## RuCuAl3 (110) surface (space group I4mm, tetragonal), 8.8 Å thin film
LDA results
remark: doubtful: it includes the strain energy of another functional's geometry
surface energy: 1.51 J/m2

## MgCd2Te3 (010) surface (space group Cc, monoclinic), 13.7 Å thin film
HSE06 results
surface energy: 0.29 J/m2

## cubic YSn3 (111) surface, 5.4 Å thin film
PBEsol results
surface energy: 0.64 J/m2

## HfPd4Zn5 (110) surface (space group P4/mmm, tetragonal), 6.5 Å thin film
MACE-MPA-0 (machine-learned potential) results
surface energy: 1.25 J/m2

## Sc5AsTe5 (space group C2/m), (100) surface, 12.0 Å film
PET-OMat-S (machine-learned potential) results
surface energy: 0.83 J/m2

## La4Y4Sc (space group I4/mmm), (101) surface, 9.1 Å film
vdW-DF3-opt1 results
remark: doubtful: it includes the strain energy of another functional's geometry
surface energy: 1.15 J/m2

## Nb2Mo (001) surface (space group I4/mmm, tetragonal), 9.7 Å thin film
MS-B86bl results
remark: doubtful: it includes the strain energy of another functional's geometry
surface energy: 2.70 J/m2

## InSn (110) surface (space group I41/amd, tetragonal), 8.6 Å thin film
BEEF-vdW results
remark: doubtful: it includes the strain energy of another functional's geometry
surface energy: 0.43 J/m2

## YIrSi (space group Pnma), (010) surface, 8.4 Å film
HSEsol results
remark: doubtful: it includes the strain energy of another functional's geometry
surface energy: 1.97 J/m2

## Ti5Te (space group Cmmm), (100) surface, 6.0 Å film
PBEsol results
surface energy: 1.57 J/m2

## ordered Ba0.5Sr1.5Zn (110) surface (space group P4mm, tetragonal), 8.3 Å thin film
HISS results
remark: doubtful: it includes the strain energy of another functional's geometry
surface energy: 0.43 J/m2

## HfAu2Zn (110) surface (space group Fm-3m, cubic), 6.9 Å thin film
r²SCAN+SOC results
surface energy: 1.44 J/m2

## ordered Ge2.5Si1.5C (010) surface (space group Imm2, orthorhombic), 3.6 Å thin film
HSE06 results
remark: doubtful: it includes the strain energy of another functional's geometry
surface energy: 0.84 J/m2

## Co2AuCu3Sn6 (space group P312), (11-20) surface, 7.0 Å film
PET-OMat-S (machine-learned potential) results
surface energy: 0.76 J/m2

## RuNi4Al5 (110) surface (space group P4/mmm, tetragonal), 8.2 Å thin film
MACE-MPA-0 (machine-learned potential) results
surface energy: 1.68 J/m2

## VPt4Pd2 (110) surface (space group C2/m, monoclinic), 10.5 Å thin film
r2SCAN results
surface energy: 1.99 J/m2

## Ti5GeSb2 (101) surface (space group I4/mcm, tetragonal), 11.5 Å thin film
PET-OMat-S (machine-learned potential) results
surface energy: 1.34 J/m2

## Pt4Au (101) surface (space group I4/m, tetragonal), 10.0 Å thin film
HISS results
remark: doubtful: it includes the strain energy of another functional's geometry
surface energy: 1.95 J/m2

## Hf5MoRu4 (101) surface (space group P4/mmm, tetragonal), 9.5 Å thin film
PBEsol results
surface energy: 3.00 J/m2

## Ni2CuAl (100) surface (space group I-4m2, tetragonal), 7.1 Å thin film
LDA results
remark: doubtful: it includes the strain energy of another functional's geometry
surface energy: 2.42 J/m2

## MgYbGa4 (space group P-6m2), (11-20) surface, 8.7 Å film
HSE06 results
remark: doubtful: it includes the strain energy of another functional's geometry
surface energy: 0.97 J/m2

## TaNb2CrN2 (100) surface (space group P4/nmm, tetragonal), 7.6 Å thin film
PBEsol results
remark: doubtful
surface energy: 2.93 J/m2

## Ca2PF (010) surface (space group Pmmn, orthorhombic), 10.6 Å thin film
optB88-vdW results
surface energy: 1.05 J/m2

## RhNiCu2 (100) surface (space group I-4m2, tetragonal), 7.3 Å thin film
PBEsol results
surface energy: 2.20 J/m2